DFT results

According to r2SCAN, Ac₂Fe₂Ge₂C in C2/m has a Drude plasma frequency of 0.92 eV, a root-mean-square Fermi velocity of 2.61 ×10⁵ m/s, a ρ0λ product of 160 ×10⁻¹⁶ Ω m², a minimum plasma frequency of 0.76 eV, a largest principal value of ωp of 1.02 eV and a resistivity scaling figure of merit ρλ for the best axis of 136 ×10⁻¹⁶ Ω m².
According to r2SCAN+rVV10, C₈H₈S₄ in P2₁/c has a me* at 2° from the ab-plane normal of 2.3 m_e, an electron effective mass along the b axis of 2.4 m_e and a conduction-band effective mass at 2° from the a axis of 5.5 m_e.
According to r2SCAN, LiNb7O12 in P21/c has a conduction-band effective mass at 15° from [10−1] of 4.3 m_e, a conduction-band effective mass at 18° from [101] of 18 m_e and an electron effective mass along the b axis of 20 m_e.
At the r2SCAN+rVV10 shifted to the HSE06 gap level, Rb₂TcCl₆ in Fm-3m shows a static index of refraction (electronic only) of 1.88, an optical permittivity ε_opt of 3.54, a real refractive index (589 nm) of 1.95, an Abbe's number of 17, a direct absorption onset at α = 1 μm⁻¹ of 3.50 eV and a calculated absorption onset relative to the band gap of 0.37 eV.
According to r2SCAN, MgCuAg2 in Fm-3m has a Cu 3d projected DOS at the Fermi level (states/eV per Cu atom) of 0.079 and an Ag 4d projected DOS at the Fermi level (states/eV per Ag atom) of 0.035.
At the r2SCAN level, InIr₂O₆ in P2₁/m shows a volume per atom of 11 Å³/atom.
At the r2SCAN level, ScCu₅Ga₇ in Imm2 shows an ε2 at 0.5 eV excluding the intraband (Drude) term of 92, an ε2 at 0.75 eV excluding the intraband (Drude) term of 45, an ε2 at 1 eV excluding the intraband (Drude) term of 36, an ε2 at 1.25 eV excluding the intraband (Drude) term of 35, an ε2 at 1.5 eV excluding the intraband (Drude) term of 39 and an ε2 at 2 eV excluding the intraband (Drude) term of 36.
According to r2SCAN, Rh₃PtSn₂ in Pmc2₁ has a mean Bader effective charge QB of Rh of -0.41 e, a mean Bader effective charge QB of Pt of -0.61 e and a mean Bader effective charge QB of Sn of 0.92 e.
At the r2SCAN level, La₁₂MgCu₅ in Immm shows a La 5d projected DOS at the Fermi level (states/eV per La atom) of 1.37, a La 4f projected DOS at the Fermi level (states/eV per La atom) of 0.13 and a Cu 3d projected DOS at the Fermi level (states/eV per Cu atom) of 0.15.
At the r2SCAN+U level, MgV₄O₈ in Pm shows an energy above the convex hull of 82 meV atom⁻¹ and a crystal density of 4.30 g/cc.
According to r2SCAN+rVV10 shifted to the HSE06 gap, BaAs2Te2Se6 in P-1 has a n (λ = 589 nm, E at 42° to a) of 3.20, a refractive index (589 nm, 32° from c) of 3.73 and a refractive index at 589 nm in a direction 45° from the b axis of 5.06.
At the r2SCAN+rVV10 level, Mn₃SbTe₃ in P6₃/m shows a Mn 3d projected DOS at the Fermi level (states/eV per Mn atom) of 0.25, a Sb 5s projected DOS at the Fermi level (states/eV per Sb atom) of 0.005, a Sb 5p projected DOS at the Fermi level (states/eV per Sb atom) of 0.76, a Te 5s projected DOS at the Fermi level (states/eV per Te atom) of 0.013 and a Te 5p projected DOS at the Fermi level (states/eV per Te atom) of 0.20.
According to r2SCAN, Ag₄Te₂S in C2/m has a mean Bader atomic volume of silver of 19.5 Å³, a mean Bader atomic volume of tellurium of 31.2 Å³ and a mean Bader atomic volume of sulfur of 22.7 Å³.
According to r2SCAN+U, RbYMnWO₆ in P2₁ has a calculated minimum direct energy gap of 2.69 eV and a calculated band gap with SOC of 2.51 eV.
According to r2SCAN+rVV10, AlTeBr in P2₁/c has an effective mass of electrons of 1.10 m_e.
According to r2SCAN+rVV10 shifted to the HSE06 gap, VS2Br2 in P-1 has a static index of refraction (electronic only) of 2.46, an optical permittivity ε_opt of 6.04, a real refractive index (589 nm) of 2.65, an optical anisotropy Δn in the long-wavelength limit of 0.195, a Δn(589 nm) of 0.275 and a direct absorption onset at α = 1 μm⁻¹ of 2.59 eV.
At the r2SCAN+U level, BiCrF5 in C2/c shows a main component Vzz of the EFG tensor at Bi of -8.15 ×10²¹ V/m², a Bi quadrupolar asymmetry parameter ηQ of 0.24, a magnitude of the Bi quadrupole coupling constant of 83.2 MHz, a max. NQR freq. (Bi) of 13.8 MHz, a main component Vzz of the EFG tensor at Cr of -4.29 ×10²¹ V/m² and a Cr quadrupolar asymmetry parameter ηQ of 0.13.
At the r2SCAN+rVV10 level, RbSnP₂S₇ in C2 shows a shortest P–S distance of 2.01 angstrom, a shortest Sn–S distance of 2.67 angstrom and a shortest Rb–S distance of 3.46 angstrom.
According to r2SCAN+U+rVV10, KHgCo₂Cl₈ in P-1 has a shortest Co–Cl distance of 2.20 angstrom, a shortest Hg–Cl distance of 2.61 angstrom and a shortest K–Cl distance of 3.40 angstrom.
According to r2SCAN+rVV10, In₃NpCl₇ in Cm has a conduction-band effective mass at 10° from the a axis of 24 m_e, an electron effective mass along the b axis of 31 m_e and a me* at 10° from the ab-plane normal of 31 m_e.
At the r2SCAN level, CrRh₂S₄ in P4₁22 shows a mean Bader atomic volume of chromium of 9.5 Å³, a mean Bader atomic volume of rhodium of 16.3 Å³ and a mean Bader atomic volume of sulfur of 19.4 Å³.
At the r2SCAN level, Y2Rh2In3 in C2/m shows a bulk modulus K of 98 GPa.
According to r2SCAN, V3FeRu2 in P4/mmm has an ε2 at 0.5 eV excluding the intraband (Drude) term of 85, an ε2 at 0.75 eV excluding the intraband (Drude) term of 69, an ε2 at 1 eV excluding the intraband (Drude) term of 45, an ε2 at 1.25 eV excluding the intraband (Drude) term of 31, an ε2 at 1.5 eV excluding the intraband (Drude) term of 28 and an ε2 at 2 eV excluding the intraband (Drude) term of 31.
According to r2SCAN, LuPdSn in P-62m has an abs. cross section per particle volume (small sphere in water, 400–700 nm) of 15 μm²/μm³ and an abs. cross section per particle volume (small sphere in water, 700–1350 nm) of 3.0 μm²/μm³.
At the r2SCAN+rVV10 level, the 121Sb nuclear gamma resonance (NGR) spectrum of ThSb in Pm-3m shows a Sb isomer shift relative to InSb of 1.25 mm/s and a quadrupolar coupling constant at the Sb nucleus of 0.00 mm/s.
According to r2SCAN, Sc₂Se in P-3m1 has an ε2 at 0.5 eV excluding the intraband (Drude) term of 40, an ε2 at 0.75 eV excluding the intraband (Drude) term of 27, an ε2 at 1 eV excluding the intraband (Drude) term of 24, an ε2 at 1.25 eV excluding the intraband (Drude) term of 18, an ε2 at 1.5 eV excluding the intraband (Drude) term of 12 and an ε2 at 2 eV excluding the intraband (Drude) term of 11.
At the r2SCAN level, Ba3AuSn3 in C2/m shows a mean Bader effective charge QB of Ba of 1.24 e, a mean Bader effective charge QB of Au of -1.02 e and a mean Bader effective charge QB of Sn of -0.90 e.
At the r2SCAN level, RhTi₃S₆ in R-3 shows a Drude plasma frequency of 2.56 eV, a root-mean-square Fermi velocity of 2.84 ×10⁵ m/s, a ρ0λ product of 22.5 ×10⁻¹⁶ Ω m², a minimum plasma frequency of 2.44 eV, a largest principal value of ωp of 2.62 eV and a resistivity scaling figure of merit ρλ for the best axis of 21.5 ×10⁻¹⁶ Ω m².
According to r2SCAN, VRhPt in Cmcm has an electronic density of states at the Fermi level N(EF) of 0.76 per eV per atom.
At the r2SCAN level, Ca2BiVO6 in Cmc21 shows a B/G of 2.17, a longitudinal acoustic velocity of 4.75 km/s, a shear wave velocity of 2.54 km/s, a Debye sound velocity vD of 2.83 km/s, a T_Debye of 344 K and a glass limit of κ_lat of 0.91 W/m·K.
According to r2SCAN+rVV10, Ba₂Ca₂BiSbSe in I4mm has an effective mass of electrons of 0.28 m_e.
At the r2SCAN level, Li₅SbS in P4/mmm shows a r²SCAN bandgap excluding SOC of 1.03 eV.